First-principles data

r2SCAN ΔSCF on r2SCAN+rVV10 geometries gives an S atom (bonded to H and C, and to Hf of the surface) of intact adsorbed MeSH on fluorinated monoclinic HfO2(-111) surface (18.3 F/nm²) (at a coverage of 0.76/nm²) (remark: not checked against measurements; the surface is metastable, as it has a lower form; a bond of the surface opens) a core-level S 2p3/2 binding-energy shift (relative to S bonded to H and C in gaseous MeSH) of 0.58 eV, an initial-state part of the S 2p3/2 shift (relative to S bonded to H and C in gaseous MeSH) of 2.12 eV and a final-state (screening) part of the S 2p3/2 shift (relative to S bonded to H and C in gaseous MeSH) of -1.54 eV.

DD-PBE0 on r2SCAN geometries gives a single Sc impurity in OSG (SiCOH) with a CH3/Si ratio of 1 (net charge 0, mean of per-cell minimum-energy sites) (remark: not checked against measurements; the glass is a bond-switching model) an insertion energy relative to an isolated Sc atom of -1.81 eV.

PBEsol on HSE06 geometries gives Mn_Zr in monoclinic ZrO2 (P21/c) (charge 0, spin 3/2, about C1 symmetry, nucleus: O with 1 Mn at 2.03 Å and 3 Zr at 2.17 to 2.31 Å, 2.03 Å from the atom with the most spin) a ¹⁷O isotropic hyperfine coupling constant of -0.47 MHz, a ¹⁷O anisotropic hfi parameter (A∥ − a)/2 of 1.78 MHz, a ¹⁷O quadrupolar coupling constant CQ of -2.61 MHz and a net unpaired spin inside the atomic Voronoi polyhedron of 0.006 electrons.

PBEsol ΔSCF on r2SCAN+rVV10 geometries predicts that a surface Si atom (bonded to 3 N; 0.2 Å below the adsorbate-free surface's top heavy atom; Si-N 1.64 to 1.67 Å) beside reacted SiCl4 (split into Cl2Si (on N) and 2 × Cl (on Si)) on pristine β-Si3N4(10-10) (at a coverage of 0.76/nm²) (remark: its lab check passed, but had no case like this; other products may be lower) has a Si 2p3/2 binding energy (referenced to the vacuum level of the adsorbate-free surface, calibrated to one measured line) of 108.27 eV and a Si 2p3/2 core-level shift with respect to the substrate line of 1.00 eV.

r²SCAN predicts that magnesium-doped wurtzite ZnS (50% of cation sites) (zero pressure, one Zn24Mg24S48 SQS, single-domain state) (remark: not checked against measurements) has a stiffness coefficient C11 of 105 GPa, a stiffness coefficient C12 of 54 GPa, a stiffness coefficient C13 of 45 GPa, a stiffness coefficient C33 of 115 GPa and a stiffness coefficient C44 of 23 GPa.

RPBE predicts that Au/W(110) (single adatom, 1.5% biaxial tensile strain) (remark: not checked against measurements) has a ΔE_hop, easy direction of 0.189 eV.

r²SCAN gives Pca2₁ Hf0.5Zr0.5O2 (biaxially strained (+3%) (101) film, single Hf16Zr16O64 SQS, coherent polarization reversal, O-crossing path through Pbcm (cation planes traversed)) (remark: not checked against measurements) a ferroelectric switching energy barrier of 208.7 meV per formula unit and a ½ΔP on switching, c-axis component of 77.9 μC/cm2.

r2SCAN-D4//ωB97X-D3(BJ) predicts that the reactant adduct in the vapor-phase protolysis step InCl2I + HI → InClI2 + HCl (in the singlet electronic state) (remark: not checked against measurements) has a 298 K enthalpy referenced to the isolated reactants of -29.3 kJ/mol.